First-principles data

monoclinic O₆Pb₂SbY (space group C2/m, monoclinic) by hybrid DFT (HSE06) -> theoretical smallest direct gap 3.497 eV
trigonal ordered Cd₀.₂₅Hg₀.₅Zn₀.₂₅Te (space group P3m1, trigonal) by r2SCAN0 -> theoretical smallest direct gap 1.541 eV
Pb3CdSnS5 (space group R3m) by RS-DDH -> theoretical smallest direct gap 0.644 eV
rhombohedral BeS₄TeZn₄ (space group R3m, rhombohedral), uniaxial [11-20] strain of -1.2% by hybrid DFT (HSE06) -> theoretical smallest direct gap 1.056 eV, strain energy 0.815 meV atom⁻¹, uniaxial stress (tension positive) -1.074 GPa